DFT results

- selenium(IV) oxide (space group Pmc2₁, #26): DFT (r2SCAN) calculated band gap 4.13 eV
- NbPS (space group Immm, #71): DFT (PBEsol) room-temperature resistivity 180.6 μΩ·cm